Simulation summary

CuH (space group P63mc) / the relaxation of a second structure type (r2SCAN) / ΔE$_{g}$ (DFT, original phase → rock salt) -0.74 eV / ΔV/V for the transformation to the NaCl-type structure -9.4 %